First-principles data

We ran scalar-relativistic LDA on the H–Cr pair (neutral atoms, isolated) (lowest electronic state found, relative to the separate atoms) (remark: not checked against measurements) and found that its E_int at R = 0.25 Å is 386.5 eV, its E_int at R = 0.3 Å is 260.0 eV, its E_int at R = 0.35 Å is 178.8 eV, its E_int at R = 0.4 Å is 125.5 eV, its E_int at R = 0.45 Å is 89.78 eV and its E_int at R = 0.5 Å is 65.44 eV.
When the Ge–I pair (neutral atoms, isolated) (lowest electronic state found, relative to the separate atoms) is calculated with scalar-relativistic CCSD(T) (remark: not checked against measurements), the E_int at R = 1.4 Å is 36.45 eV, the E_int at R = 1.5 Å is 23.83 eV, the E_int at R = 1.6 Å is 15.07 eV, the E_int at R = 1.8 Å is 4.775 eV, the E_int at R = 2 Å is -0.042 eV and the E_int at R = 2.2 Å is -2.129 eV.
When the Ti–Sr pair (neutral atoms, isolated) (lowest electronic state found, relative to the separate atoms) is calculated with scalar-relativistic ωB97M-V (remark: not checked against measurements), the E_int at R = 1.2 Å is 57.23 eV, the E_int at R = 1.3 Å is 38.55 eV, the E_int at R = 1.4 Å is 26.15 eV, the E_int at R = 1.5 Å is 17.81 eV, the E_int at R = 1.6 Å is 12.21 eV and the E_int at R = 1.8 Å is 6.059 eV.
When the Na–Cu pair (neutral atoms, isolated) (lowest electronic state found, relative to the separate atoms) is calculated with scalar-relativistic Hartree-Fock (remark: not checked against measurements), the E_int at R = 1 Å is 50.83 eV, the E_int at R = 1.1 Å is 31.62 eV, the E_int at R = 1.2 Å is 20.15 eV, the E_int at R = 1.3 Å is 13.20 eV, the E_int at R = 1.4 Å is 8.875 eV and the E_int at R = 1.5 Å is 6.092 eV.
We ran scalar-relativistic LDA on an isolated pair of neutral N and Al atoms (lowest electronic state found, relative to the separate atoms) (remark: not checked against measurements) and found that its E_int at R = 0.7 Å is 86.32 eV, its E_int at R = 0.8 Å is 55.14 eV, its E_int at R = 0.9 Å is 35.36 eV, its E_int at R = 1 Å is 21.39 eV, its E_int at R = 1.1 Å is 11.55 eV and its E_int at R = 1.2 Å is 5.048 eV.
When an isolated pair of neutral Ge and Pd atoms (lowest electronic state found, relative to the separate atoms) is calculated with scalar-relativistic CCSD(T) (remark: not checked against measurements), the E_int at R = 0.8 Å is 412.0 eV, the E_int at R = 0.9 Å is 258.8 eV, the E_int at R = 1 Å is 163.3 eV, the E_int at R = 1.1 Å is 101.0 eV, the E_int at R = 1.2 Å is 61.49 eV and the E_int at R = 1.3 Å is 36.88 eV.
We ran scalar-relativistic Hartree-Fock on the H–Mg pair (neutral atoms, isolated) (lowest electronic state found, relative to the separate atoms) (remark: not checked against measurements) and found that its E_int at R = 0.25 Å is 199.9 eV, its E_int at R = 0.3 Å is 135.3 eV, its E_int at R = 0.35 Å is 96.36 eV, its E_int at R = 0.4 Å is 71.82 eV, its E_int at R = 0.45 Å is 55.63 eV and its E_int at R = 0.5 Å is 44.41 eV.
We ran scalar-relativistic ωB97M-V on an isolated pair of neutral Tc and Ru atoms (lowest electronic state found, relative to the separate atoms) (remark: not checked against measurements) and found that its E_int at R = 0.3 Å is 11126.1 eV, its E_int at R = 0.35 Å is 7631.4 eV, its E_int at R = 0.4 Å is 5313.3 eV, its E_int at R = 0.45 Å is 3741.1 eV, its E_int at R = 0.5 Å is 2722.3 eV and its E_int at R = 0.6 Å is 1547.8 eV.